Simulation summary

r2SCAN meta-GGA gives hexagonal VHf₆SiC₄ in P6̄m2 a calculated band gap of 0.00 eV.